{"compound": "orthorhombic barium disilicide", "space_group": "#62", "system": "+3.6% equibiaxial strain in (100)", "method": "r²SCAN", "remark": "doubtful", "electron effective mass [m_0]": 0.48}